Compound, Symmetry, Case, Functional, Average nearest-neighbor distance ⟨d_NN⟩ [Å], Slab thickness between the outermost nuclei [Å], Shortest interatomic contact [Å]
AgSbS2, Pnma, "(100) surface, 12.4 Å film", HSE, 2.501, 10.76, 2.402